{"formula": "rock-salt NTi", "case": "+1% (110) biaxial strain", "xc": "LDA", "calculated band gap Eg [eV]": 0.00, "measured": "unstrained NTi (rock-salt (B1), Fm-3m): band gap = 0 eV (a metal, no gap)"}
{"formula": "ZrTaNbN3", "sg": "Amm2", "case": "+0.75% uniaxial strain along [100]", "xc": "PET-OMat-S (machine-learned potential)", "E(ε) − E(0) [meV atom⁻¹]": 0.854, "uniaxial stress (tension positive) [GPa]": 3.219}
{"formula": "high quartz (O₂Si)", "xc": "PBE", "calculated band gap Eg [eV]": 5.63, "measured": "O2Si (phase not stated): band gap = 9.0 eV (300 K)"}
{"formula": "gold copper oxide (AuCu₃O₂)", "sg": "R3̄m", "case": "pressure: 2.5 GPa", "xc": "PBE+D3(BJ)", "remark": "doubtful: it relaxed to a cell whose proportions differ from the given one's by over 8%", "orientationally averaged effective hole mass (harmonic average) [m₀]": 0.413}